Simulation summary

Ga_As near the Al<sub>2</sub>O<sub>3</sub>/In<sub>0.5</sub>Ga<sub>0.5</sub>As(001) heterointerface on the cation-terminated face, 7.9 Å into the In0.5Ga0.5As from interface 2, the lower cation-terminated (001) face of In0.5Ga0.5As against Al2O3, at a site bonded to 2 Ga + 2 In, Fermi level at the VBM of In0.5Ga0.5As, against α-Ga and grey As | HISS (remark: one site in one model; not converged with the cell's size; a hybrid's energy for a metal is a doubtful reference; not checked against measurements) | formation energy (q = +2) 2.78 eV
a Si vacancy near the interface of HfO2/SiO2 on Si(001), 4.4 Å into the Si from interface 1, the upper (001) face of Si against SiO2, at a site bonded to 4 Si, Fermi level at the VBM of Si, against Si | r²SCAN (remark: one site in one model; the defect moves or rebonds away from this site; not checked against measurements) | formation energy (q = -2) 5.04 eV
hfac adsorbed on Ir(100), hfac: hexafluoroacetylacetonate | r²SCAN+rVV10//rev-vdW-DF2 (remark: the same calculation in rev-vdW-DF2 missed its lab check) | reaction energy of formation from gaseous H<sub>2</sub>O, CH<sub>4</sub>, HF and H<sub>2</sub> 8.08 eV
O interstitial in an amorphous In-Zn mixed oxide (In:Zn = 2:1 by moles of metal), at a site where it rests at charge 0 as a peroxide ion, with O bonded to In at 2.21 Å, In at 2.37 Å, and O bonded to In at 2.18 Å, In at 2.18 Å, Fermi level at the conduction band minimum, against ½O2 | HISS (remark: a learned potential made the glass; not checked against measurements, and a related check on crystals missed; a single hole may be bound too weakly; one site in one model; includes a lasting rearrangement of the glass) | defect formation energy, q = -1 0.40 eV
TiBr adsorbed on the (131) surface of C54-phase TiSi<sub>2</sub> with mixed Si/Ti termination (lattice parameters a < b < c) | r²SCAN+rVV10//rev-vdW-DF2 (remark: the same calculation in rev-vdW-DF2 missed its lab check) | formation energy E<sub>f</sub> with respect to solid titanium and gaseous HBr and H<sub>2</sub> -2.65 eV
CH<sub>2</sub>CCH<sub>2</sub>O/Co(0001) adsorption system | r²SCAN+rVV10//rev-vdW-DF2 (remark: the same calculation in rev-vdW-DF2 missed its lab check) | formation energy w.r.t. CH<sub>4</sub>(g) + H<sub>2</sub>O(g) + H<sub>2</sub>(g) 3.35 eV
MoCl<sub>2</sub>/Mo<sub>3</sub>Si(110) (Si-terminated, Si precoverage 17.7 nm⁻²), 1.35 nm² cell | r²SCAN+rVV10//rev-vdW-DF2 (remark: the same calculation in rev-vdW-DF2 missed its lab check on clean surfaces; the surface itself rearranges; an adsorbed state may be short-lived; the search may have missed a lower arrangement of the layer) | formation energy E<sub>f</sub> with respect to solid molybdenum and gaseous HCl and H<sub>2</sub> -2.19 eV | adsorption energy difference from the bare surface (positive if weaker) -0.07 eV
interstitial O near the interface of amorphous Al2O3 on amorphous InGaZnO4, 0.5 Å into the amorphous InGaZnO4 from interface 2, bonded to 1 O + 1 Zn at charge +2, bonded to 1 Al + 2 In + 1 Zn at charge -2, Fermi level at the VBM of amorphous InGaZnO4, against O2 molecules | HSE (remark: one site in one model; not converged with the cell's size; not checked against measurements) | formation energy (q = +2) -1.26 eV
a Si vacancy near the interface of HfO2/SiO2 on Si0.75Ge0.25(001) strained to Si, 7.3 Å into the Si0.75Ge0.25 from interface 4, the lower (001) face of Si0.75Ge0.25 against SiO2, at a site bonded to 1 Ge + 3 Si, Fermi level at the VBM of Si0.75Ge0.25, against Si | HISS (remark: one site in one model; includes a wider rearrangement of the stack; the carrier is trapped on other atoms nearby; not checked against measurements) | formation energy (q = +1) 4.02 eV
atomic H adsorbed on Ni-terminated δ-Ni2Si(100) (axes b < a < c) precovered with 6.7 I per nm², 1.05 nm² cell | r²SCAN+rVV10//rev-vdW-DF2 (remark: the same calculation in rev-vdW-DF2 missed its lab check on clean surfaces) | energy of formation from H<sub>2</sub>(g) -0.26 eV | adsorption energy difference from the bare surface (positive if weaker) 0.08 eV
O vacancy near the interface of SiO2 on Si3N4 (model 2), 5.4 Å into the amorphous SiO2 from interface 1, at a site bonded to 2 Si, Fermi level at the VBM of amorphous Si3N4, against O2 molecules | HSE (remark: one site in one model; the carrier is trapped on other atoms nearby; its rebonding leaves an atom further out short of a bond; not checked against measurements) | formation energy (q = +1) 5.42 eV
adsorbed H atom on the Si-terminated NiSi<sub>2</sub>(111) surface precovered with 5.2 CH<sub>2</sub>CHCH<sub>2</sub>/nm², 1.15 nm² cell | optB88-vdW//rev-vdW-DF2 (remark: the same calculation in rev-vdW-DF2 missed its lab check on clean surfaces; the surface itself rearranges; the layer has a lower arrangement that the search missed; the search may have missed a lower arrangement of the layer) | energy of formation from H<sub>2</sub>(g) -0.68 eV | adsorption energy difference from the bare surface (positive if weaker) -0.38 eV
extra hydrogen atom in an interstitial position near the boundary between HfO<sub>2</sub> (amorphous) and WSe<sub>2</sub> (monolayer), 0.3 Å into the monolayer WSe2 from interface 2, bonded to 1 O at charge +1, bonded to 1 Se at charge -1, Fermi level at the VBM of monolayer WSe2, against H2 molecules | HISS (remark: one site in one model; includes a wider rearrangement of the stack; the defect moves or rebonds away from this site; its depth differs with its charge; not checked against measurements) | formation energy (q = +1) -1.79 eV
Rh(PF3)2 adsorbed on Rh(100) | optB88-vdW//rev-vdW-DF2 (remark: the same calculation in rev-vdW-DF2 missed its lab check; a ligand is bound by another atom than usual) | energy of formation from Rh(s), HF(g), PH<sub>3</sub>(g) and H<sub>2</sub>(g) -5.73 eV
CH<sub>3</sub>C(CH<sub>2</sub>)NC(CH<sub>2</sub>)NCH(CH<sub>2</sub>)CH<sub>2</sub>* on NiSi(010) (Ni/Si termination, cell with b < a < c) | rev-vdW-DF2 (remark: this method missed its lab check) | formation energy w.r.t. CH<sub>4</sub>(g) + NH<sub>3</sub>(g) + H<sub>2</sub>(g) 5.93 eV
interstitial O near the interface of Hf<sub>0.5</sub>Zr<sub>0.5</sub>O<sub>2</sub>/SiO<sub>2</sub> on Si(001), 0.7 Å into the amorphous SiO2 from interface 2, the first interface of SiO2 with Hf0.5Zr0.5O2, bonded to 1 Hf + 2 Zr at charge 0, bonded to 1 Hf + 2 Si at charge -2, Fermi level at the VBM of Si, against O2 molecules | HSE (remark: one site in one model; its depth differs with its charge; not checked against measurements) | formation energy (q = -1) 1.53 eV | formation energy (q = -2) -1.28 eV